DFT results

r2SCAN meta-GGA predicts that amorphous 50ZrO2–29TiO2–21PbO (mol%) (remark: a learned potential made the glass) has a static relative permittivity of 25.2.

a learned potential predicts that a-Ge40Si15S45 has a ρ of 2.949 g/cc, a number of atoms per unit volume of 37.24 atoms/nm³ and a mean coordination number ⟨r⟩ of 3.056.

r2SCAN with HSE06's shift gives amorphous 66.7SiO2–17.3K2O–16P2O5 (mol%) (remark: a learned potential made the glass) a calculated Tauc gap of 6.64 eV and an index of refraction at 633 nm of 1.460.

r2SCAN meta-GGA gives a-Si0.6La0.4O1.2N0.4 (remark: a learned potential made the glass) a static relative permittivity of 13.3.

r2SCAN meta-GGA gives amorphous 67SiO2–28.3GeO2–4.7B2O3 (mol%) (remark: a learned potential made the glass) a static relative permittivity of 4.16.

r2SCAN meta-GGA gives amorphous 88.7La2O3–11.3TiO2 (mol%) (remark: a learned potential made the glass) a static relative permittivity of 24.8.

r2SCAN with HSE06's shift gives a-Sb60S30Te10 (remark: a learned potential made the glass) an index of refraction at 1550 nm of 4.570.

r2SCAN meta-GGA gives a-W45B27Mo15N13 (remark: a learned potential made the glass) a ρ of 13.82 g/cc, a mean coordination of 10.5, an average bond length d_avg of 2.571 Å and a formation energy per atom (E_form) of 0.00273 eV/atom.

r2SCAN meta-GGA gives amorphous Si40B36Al24 oxynitride with 50% N (remark: a learned potential made the glass) a static relative permittivity of 6.18.

r2SCAN meta-GGA predicts that amorphous 66.7SiO2–20K2O–8B2O3–5.3P2O5 (mol%) (remark: a learned potential made the glass) has a static relative permittivity of 5.64.

r2SCAN meta-GGA gives amorphous 80.2SiO2–13.8B2O3–6P2O5 (mol%) (remark: a learned potential made the glass) a static relative permittivity of 3.81.

r2SCAN with HSE06's shift predicts that a-Ge33Te49S18 (remark: a learned potential made the glass; this method failed a lab check: Tauc gap, between like materials) has a calculated Tauc gap of 0.675 eV.

r2SCAN with HSE06's shift gives a-Si0.43Y0.26Al0.24B0.07O1.247N0.312 (remark: a learned potential made the glass) a calculated Tauc gap of 5.08 eV and an index of refraction at 633 nm of 1.769.

r2SCAN+rVV10 predicts that a-C55B35Si10 (density 2.907 g/cm³) (remark: a learned potential made the glass) has a Young's modulus E of 401 GPa, an average bond length d_avg of 1.667 Å, a formation energy per atom (E_form) of 0.391 eV/atom and a hydrostatic stress (compression positive) of 10 GPa.

r2SCAN with HSE06's shift gives a-Sb40S50Te10 (remark: a learned potential made the glass; this method failed a lab check: Tauc gap, between like materials) a calculated Tauc gap of 1.52 eV.

a learned potential gives a-Ge22Si19S29.5Se29.5 a ρ of 3.104 g/cc, a number of atoms per unit volume of 34.58 atoms/nm³ and a mean coordination number ⟨r⟩ of 2.801.

r2SCAN with HSE06's shift gives a-Sb19Ge14Te67 (remark: a learned potential made the glass; this method failed a lab check: Tauc gap, between like materials) a calculated Tauc gap of 0.526 eV.

r2SCAN with HSE06's shift predicts that a-Hf0.7Sc0.18Al0.12O0.74N0.74 (remark: a learned potential made the glass) has a calculated Tauc gap of 3.25 eV and an index of refraction at 633 nm of 2.431.

r2SCAN+rVV10 predicts that amorphous As30Se70 (remark: a learned potential made the glass) has a ρ of 4.374 g/cc, a Young's modulus E of 14.4 GPa, a mean coordination of 2.30, an average bond length d_avg of 2.414 Å and a formation energy per atom (E_form) of -0.00425 eV/atom.

r2SCAN+rVV10 predicts that amorphous 90TiO2–10WO3 (mol%) (remark: a learned potential made the glass) has a ρ of 4.302 g/cc, a Young's modulus E of 111 GPa, a mean cationic coordination number ⟨CN⟩ of 5.62, an average bond length d_avg of 1.929 Å and a formation energy per atom (E_form) of -3.15 eV/atom.

r2SCAN with HSE06's shift gives a-Hf0.61Lu0.39O0.722N0.722 (remark: a learned potential made the glass) a calculated Tauc gap of 3.15 eV and an index of refraction at 633 nm of 2.439.

r2SCAN with HSE06's shift predicts that a-Ge25Ga20As6Se49 (remark: a learned potential made the glass) has an index of refraction at 1550 nm of 3.142.

r2SCAN with HSE06's shift gives amorphous Ti83Zr17 oxide (remark: a learned potential made the glass) a calculated Tauc gap of 4.01 eV and an index of refraction at 633 nm of 2.421.

r2SCAN+rVV10 gives amorphous 74.9HfO2–11.3SiO2–11.3TiO2–2.6Ta2O5 (mol%) (remark: a learned potential made the glass) a ρ of 8.013 g/cc, a Young's modulus E of 136 GPa, a mean cationic coordination number ⟨CN⟩ of 5.98, an average bond length d_avg of 2.049 Å and a formation energy per atom (E_form) of -3.54 eV/atom.

r2SCAN+rVV10 gives a-Ge7Se50Te43 (remark: a learned potential made the glass) a ρ of 5.013 g/cc, a Young's modulus E of 17.6 GPa, a mean coordination of 2.26, an average bond length d_avg of 2.570 Å and a formation energy per atom (E_form) of 0.0400 eV/atom.

r2SCAN with HSE06's shift gives a-As25Sb25P15Te35 (remark: a learned potential made the glass; this method failed a lab check: Tauc gap, between like materials) a calculated Tauc gap of 0.559 eV.

r2SCAN+rVV10 gives amorphous 56.8HfO2–23.5Ta2O5–19.8SiO2 (mol%) (remark: a learned potential made the glass) a ρ of 7.450 g/cc, a Young's modulus E of 105 GPa, a mean cationic coordination number ⟨CN⟩ of 5.64, an average bond length d_avg of 1.989 Å and a formation energy per atom (E_form) of -3.30 eV/atom.

r2SCAN meta-GGA predicts that a-Mg0.5Si0.5O0.913N0.391 (remark: a learned potential made the glass) has a static relative permittivity of 8.45.

r2SCAN with HSE06's shift predicts that a-Ge34Sb19Te47 (remark: a learned potential made the glass; this method failed a lab check: Tauc gap, between like materials) has a calculated Tauc gap of 0.413 eV.

r2SCAN with HSE06's shift predicts that a-P15Se55S30 (remark: a learned potential made the glass; this method failed a lab check: Tauc gap, between like materials) has a calculated Tauc gap of 1.82 eV.

r2SCAN with HSE06's shift gives a-As25Sb15Te35Se25 (remark: a learned potential made the glass) an index of refraction at 1550 nm of 3.889.

r2SCAN+rVV10 predicts that amorphous As27Si8Se65 (remark: a learned potential made the glass) has a ρ of 4.115 g/cc, a Young's modulus E of 13.7 GPa, a mean coordination of 2.43, an average bond length d_avg of 2.387 Å and a formation energy per atom (E_form) of -0.123 eV/atom.